Computed values

Compound	Symmetry	Case	Theory	Remark	Result
F7SrTa	P21/m	(001)-oriented surface, a half layer of F termination above a half layer of F and TaF2	r2SCAN	-	filled surface states above valence top 0.63 eV; tensile surface stress averaged over directions 1.1 N/m
Ga2O14P4Sr	P-1	(001)-oriented surface, a half layer of Ga termination above O	r2SCAN	-	filled surface states above valence top 0.52 eV; empty surface states below conduction bottom 1.46 eV; tensile surface stress averaged over directions -0.7 N/m
DyP5	P21/m	(10-2)-oriented surface, a half layer of P termination above DyP2	r2SCAN	4f levels left out	filled surface states above valence top 0.27 eV; tensile surface stress averaged over directions 0.2 N/m
LaO6SbTi	P-31c	(10-12)-oriented surface, 2 O termination above 2 O and TiSb	r2SCAN	-	filled surface states above valence top 0.52 eV; tensile surface stress averaged over directions 1.0 N/m
O21S6Sb2	P-1	(011)-oriented surface, 2 O termination above O	r2SCAN+rVV10	-	filled surface states above valence top 0.53 eV; empty surface states below conduction bottom 0.34 eV; tensile surface stress averaged over directions -0.1 N/m
Na4UO5	I4/m	(100) surface, ending in Na over O and Na	r2SCAN	-	filled surface states above valence top 0.32 eV; tensile surface stress averaged over directions 0.6 N/m
delta′-strontium metasilicate	P21/c	(001)-oriented surface, O termination above SrO	r2SCAN	-	filled surface states above valence top 0.77 eV; empty surface states below conduction bottom 0.32 eV; tensile surface stress averaged over directions 1.0 N/m
Bi3GaS6	Cmc21	(110) surface, ending in S over Bi	r2SCAN+rVV10	-	filled surface states above valence top 0.20 eV; tensile surface stress averaged over directions 0.9 N/m
dilithium naphthalenedicarboxylate (C12H6Li2O4)	P21/c	(111)-oriented surface, O (out of HC3O) termination above 2 H, HC3 (out of HC3O) and H	r2SCAN+rVV10	-	filled surface states above valence top 0.20 eV; tensile surface stress averaged over directions -0.1 N/m
Ba3In4O9	R32	(01-12)-oriented surface, a half layer of BaO termination above O	r2SCAN	-	filled surface states above valence top 0.18 eV; tensile surface stress averaged over directions 1.1 N/m
C12H8MnN4S2	C2/c	(001)-oriented surface, S termination above C and H	r2SCAN+rVV10	-	filled surface states above valence top 0.20 eV; tensile surface stress averaged over directions 0.0 N/m
Gd3BiO7	P-1	(001) surface, ending in half a plane of Bi over 2 O	r2SCAN	-	filled surface states above valence top 0.23 eV; tensile surface stress averaged over directions -0.7 N/m
B2CoO6Sn	R-3	(10-14)-oriented surface, 2 O termination above CoSnB2O2	r2SCAN+U	-	filled surface states above valence top 0.49 eV; empty surface states below conduction bottom 0.43 eV; tensile surface stress averaged over directions 1.9 N/m
CaF5Fe	P21/c	(10-4)-oriented surface, a half layer of F termination above a half layer of CaFeF, a half layer of F and 2 F	r2SCAN+U	-	filled surface states above valence top 0.44 eV; empty surface states below conduction bottom 0.53 eV; tensile surface stress averaged over directions 0.4 N/m
danburite (B2CaO8Si2)	-	(001)-oriented surface, CaB2O3 termination above 2 O	r2SCAN	-	filled surface states above valence top 0.84 eV; empty surface states below conduction bottom 0.19 eV; tensile surface stress averaged over directions -0.3 N/m
anosovite-type tantalum(V) nitride	-	(100)-oriented surface, Ta3N5 termination above Ta3N5	r2SCAN	-	filled surface states above valence top 0.68 eV; tensile surface stress averaged over directions 2.7 N/m
KCr5S8	C2/m	(91-1) surface, ending in KCr5S8 over KCr5S8	r2SCAN	-	filled surface states above valence top 0.23 eV; empty surface states below conduction bottom 0.34 eV; tensile surface stress averaged over directions 0.1 N/m
CoNbO4	C2/m	(100)-oriented surface, O termination above Nb	r2SCAN+U	-	filled surface states above valence top 0.64 eV; empty surface states below conduction bottom 0.13 eV; tensile surface stress averaged over directions -0.3 N/m
GaAsO4	C2221	(110) surface, ending in GaO over O	r2SCAN	-	filled surface states above valence top 0.20 eV; tensile surface stress averaged over directions -0.4 N/m
CuNa2O7P2	C2/c	(001)-oriented surface, a half layer of CuO2 termination above O	r2SCAN	-	filled surface states above valence top 0.30 eV; empty surface states below conduction bottom 0.69 eV; tensile surface stress averaged over directions 0.5 N/m
CaO4V2	P21/c	(001)-oriented surface, Ca termination above O	r2SCAN+U	-	filled surface states above valence top 0.32 eV; empty surface states below conduction bottom 0.20 eV; tensile surface stress averaged over directions -1.0 N/m
beryllia (BeO)	P42/mnm	(100)-oriented surface, BeO termination above BeO	r2SCAN	-	filled surface states above valence top 0.25 eV; tensile surface stress averaged over directions -0.8 N/m
RbCd(CO3)F	P-6m2	(0001) surface, ending in half a plane of RbF over CdCO3	r2SCAN	-	filled surface states above valence top 0.27 eV; tensile surface stress averaged over directions 0.3 N/m
CaO2	Pna21	(110) surface, ending in O over O and CaO	r2SCAN	-	filled surface states above valence top 0.47 eV; empty surface states below conduction bottom 0.22 eV; tensile surface stress averaged over directions 0.4 N/m
La3O6Sc	R-3	(21-34)-oriented surface, LaO termination above LaO and O	r2SCAN	-	filled surface states above valence top 0.44 eV; empty surface states below conduction bottom 1.04 eV; tensile surface stress averaged over directions 0.2 N/m
Cl2O7Pr2Ta2	C2/m	(40-1)-oriented surface, Cl termination above O	r2SCAN	4f levels left out	filled surface states above valence top 0.19 eV; tensile surface stress averaged over directions 0.5 N/m
Bi2Ti4O11	C2/c	(20-1) surface, ending in O (out of BiTiO2) over BiTiO (out of BiTiO2) and O	r2SCAN	-	filled surface states above valence top 0.28 eV; tensile surface stress averaged over directions 2.2 N/m
Cu2O5W	C2/m	(10-1)-oriented surface, O termination above O	r2SCAN	-	filled surface states above valence top 0.16 eV; tensile surface stress averaged over directions 0.0 N/m
dicalcium hexaborate (Ca2B6O11)	P21/c	(010)-oriented surface, O termination above Ca, O and BO	r2SCAN	-	filled surface states above valence top 0.36 eV; empty surface states below conduction bottom 0.48 eV; tensile surface stress averaged over directions 0.3 N/m
FeO6SbSr2	I4/m	(100)-oriented surface, 2 O termination above Sr2FeSbO2	r2SCAN+U	-	filled surface states above valence top 0.60 eV; tensile surface stress averaged over directions 0.5 N/m
silver indium molybdate (AgInMo2O8)	P-3m1	(10-11)-oriented surface, a half layer of Ag termination above O	r2SCAN	-	filled surface states above valence top 0.20 eV; tensile surface stress averaged over directions 0.4 N/m
CeRbSe2	R-3m	(10-11)-oriented surface, a half layer of Rb termination above Se	r2SCAN+rVV10	-	filled surface states above valence top 0.17 eV; tensile surface stress averaged over directions 0.3 N/m